DFT results

compound & space group & functional & remark & result \\
\hline
Ba$_{2}$ZrPoO$_{6}$ & Fm$\bar{3}$m, #225 & r²SCAN & with spin-orbit coupling & energy relative to competing phases 37 meV/atom \\
AgNbSiS4 & Amm2 & r²SCAN+rVV10 & - & energy relative to competing phases 135 meV/atom; atomization energy per atom 4.60 eV/atom; electronic DOS g(E$_{F}$) 0.24 per eV per atom \\